First-principles data

compound & symmetry & system & theory & remark & result \\
\hline
the reaction H2* → 2 H* on Ru(0001) precovered with 6.9 CH3 per nm² & - & 1.02 nm² cell & r2SCAN+rVV10//rev-vdW-DF2 & the same calculation in rev-vdW-DF2 missed its lab check on clean surfaces' barriers & activation barrier relative to the adsorbed reactant 0.00 eV; reverse activation barrier from the separately adsorbed products 0.45 eV; transition-state energy referenced to the vapor-phase reactant -0.53 eV; E$_{TS}$(covered) − E$_{TS}$(clean), both relative to the gas phase 0.14 eV \\
second intermediate in the aqueous cleavage of the Si-Si bond of SiF3-SiH2OH (a cluster model of silicon) by water & - & 3 further explicit waters, in pure water, associative path; at this point: with the bond broken and a new group on the center & B3LYP-D4/C-PCM & - & r(Si–Si_leaving) 4.444 Å; Si–O bond distance (new bond) 1.580 Å; angle θ between the newly formed bond and the bond to the leaving group (LG) 79 ° \\
zincblende GeSi & - & vacancy-phosphorus pair (v$_{\mathrm{Si}}$–P$_{\mathrm{Si}}$), an ordered alloy, net spin 0 μB at charge +1 and 1 μB at charge 0 & HISS & the same atoms are lower as another defect; the spin is unsure; this method missed its lab check & E(+1/0) - E$_{VBM}$ 0.18 eV; E$_{CBM}$ - E(+1/0) 1.17 eV \\
amorphous In-Ga-Zn oxide (In:Ga:Zn = 1:4:1) & - & O atom (neighbours Ga at 1.80 Å (which has 3 O), Ga at 1.95 Å (5 O), Zn at 1.95 Å (4 O); 2.7 Å from the defect) at an O vacancy (charge +2; the missing O was bonded to 1 In, 1 Ga and 1 Zn; nearest metals Ga at 2.4 Å, Zn at 2.6 Å, In at 2.6 Å, Ga at 2.8 Å and Ga at 2.9 Å) & LAK ΔSCF on r2SCAN geometries & not checked against measurements; a learned potential made the glass; without the cell's charged background, about 0.2 eV higher per unit of positive charge & O 1s chemical shift in binding energy, referenced to the average of all O sites in the defect-free film 0.82 eV \\
wet-etch step in which aqueous F⁻ breaks the Si-O bond of the SiO$_{2}$ cluster model Si(OSiH$_{3}$)(OH)$_{2}$-OSiH$_{3}$ & - & 4 further explicit waters, etchant at 1 mol/L, associative path & ωB97M-V/SMD//B3LYP-D4 & this method missed its lab check & Gibbs energy change ΔG for forming the prereaction complex from the separated reactants at 25 °C 11.8 kJ/mol; ΔG$_{TS1}$ relative to the sum of the isolated reactants (Si–F bond making, T = 25 °C) 34.9 kJ/mol; relative Gibbs energy of the intermediate adduct (25 °C, separated reactants taken as zero) 20.7 kJ/mol; free energy of the second transition state (Si–O bond breaking) relative to the isolated reactants at 25 °C 59.4 kJ/mol; Gibbs free energy change from the separated reactants to the product complex at 25 °C 27.7 kJ/mol \\
rhombohedral IGZO (ZnInGaO$_{4}$) & R3m & cobalt substituting for zinc, ordered model, neutral, 3 unpaired electrons, 1e20 defects/cm³ & HSE06 (partly with r2SCAN force constants) + T-matrix and Boltzmann transport & the same calculation in r2SCAN missed its lab check; leaves out scattering by the defect's spin or reorientation; the real, disordered material conducts heat much less well & average rate of phonon scattering by defects at 0.5 THz from bond-stiffness changes alone 0.00019 ns⁻¹; average rate of phonon scattering by defects at 1 THz from bond-stiffness changes alone 0.0039 ns⁻¹; average rate of phonon scattering by defects at 1.5 THz from bond-stiffness changes alone 0.025 ns⁻¹; average rate of phonon scattering by defects at 2 THz from bond-stiffness changes alone 0.081 ns⁻¹; average rate of phonon scattering by defects at 3 THz from bond-stiffness changes alone 2.2 ns⁻¹; average rate of phonon scattering by defects at 4 THz from bond-stiffness changes alone 1.6 ns⁻¹ \\
tetragonal N$_{3}$Nb$_{4}$ & I4/mmm & scandium diffusing by the vacancy mechanism, on Nb's site, paired with a vacancy of Nb & RPBE on r2SCAN geometries & not checked against measurements; activation energies built on it missed their lab check & barrier to migration parallel to the (001) plane 3.42 eV; upper bound on the migration barrier for three-dimensional diffusion 4.20 eV; maximum saddle-point energy of the dopant-moving jumps, with the lowest dopant–vacancy pair as zero 3.42 eV \\
gaseous ZrCl(OMe)2 & - & name: chlorodimethoxozirconium & G0W0@ωB97X-D3(BJ)//ωB97X-D3(BJ) & not checked against measurements & electron binding energy of occupied level 7, numbered downward from the highest with degenerate levels taken together 11.4 eV; electron binding energy of occupied level 8, numbered downward from the highest with degenerate levels taken together 12.3 eV; electron binding energy of occupied level 9, numbered downward from the highest with degenerate levels taken together 15.4 eV; electron binding energy of occupied level 10, numbered downward from the highest with degenerate levels taken together 15.7 eV; electron binding energy of occupied level 11, numbered downward from the highest with degenerate levels taken together 15.7 eV; electron binding energy of occupied level 12, numbered downward from the highest with degenerate levels taken together 15.7 eV \\